DFT results

Q: What does r²SCAN give for ScNi4Si2 in P42/mnm?
A: The V/N is 12.5 Å3/atom.

Q: What does r²SCAN+U give for chromium ferrite (Fe₂CrO₄) in P4₁?
A: The V/N is 10.6 Å3/atom.

Task: estimate the r²SCAN+rVV10 result for Cs₃BiSc₂Te₆ (cesium bismuth scandium telluride) in C2/m.
Answer: V/N 37.2 Å3/atom

Q: What does r²SCAN give for intermetallic Fe₃Ir in R3̄m?
A: The V/N is 12.8 Å3/atom.

Task: estimate the r²SCAN result for intermetallic Ti₃Ir₂Zn₂ in Cmmm.
Answer: V/N 14.9 Å3/atom

Q: What does r²SCAN+U give for Tm5V2O12 in C2/m?
A: The V/N is 12.1 Å3/atom.

Q: What does r²SCAN give for Na4RhPu3S8 in R-3m?
A: The V/N is 22.1 Å3/atom.

Q: What does r²SCAN give for Hf₄AuGeN₂ in P6̄m2?
A: The V/N is 15.5 Å3/atom.

Q: What does r²SCAN give for intermetallic ScMg₂In₄ in Cmmm?
A: The V/N is 24.4 Å3/atom.

Task: estimate the r²SCAN+rVV10 result for Ca2TeS in R-3m.
Answer: V/N 27.1 Å3/atom

Task: estimate the r²SCAN result for intermetallic MgCuAuAl in F4̄3m.
Answer: V/N 15.2 Å3/atom

Task: estimate the r²SCAN result for intermetallic TaPt₅Zn₄ in P4/mmm.
Answer: V/N 14.6 Å3/atom

Task: estimate the r²SCAN result for LaMgIrO₆ (lanthanum magnesium iridium oxide) in P312.
Answer: V/N 13.4 Å3/atom

Task: estimate the r²SCAN result for YMgIn2 in P4/mmm.
Answer: V/N 24.0 Å3/atom

Q: What does r²SCAN give for Gd₂YMg₃AuGa₂ in Amm2?
A: The V/N is 22.8 Å3/atom.

Q: What does r²SCAN give for Y₄Ni₁₃C₄ (yttrium nickel carbide) in Cmmm?
A: The V/N is 12.7 Å3/atom.

Task: estimate the r²SCAN result for intermetallic LaYNi₂Ga₂ in P3̄m1.
Answer: V/N 19.9 Å3/atom

Task: estimate the r²SCAN result for Hf₃Ni₄As₄ (hafnium nickel arsenide) in Pm.
Answer: V/N 15.8 Å3/atom

Q: What does r²SCAN give for Sm₂Rh₃Ge (samarium rhodium germanide) in R3̄m?
A: The V/N is 18.1 Å3/atom.

Q: What does r²SCAN give for intermetallic Zr₃Rh₅ in Cmcm?
A: The V/N is 16.4 Å3/atom.

Q: What does r²SCAN give for Cs₂NbF₇ (cesium niobium fluoride) in C2/c?
A: The V/N is 18.7 Å3/atom.

Q: What does r²SCAN give for intermetallic CrFeRh₂ in I4/mmm?
A: The V/N is 13.2 Å3/atom.

Q: What does r²SCAN give for intermetallic ScCoAl₄ in Cmcm?
A: The V/N is 15.9 Å3/atom.

Task: estimate the r²SCAN+U result for RbPuO(AsO₄) in C2/c.
Answer: V/N 16.9 Å3/atom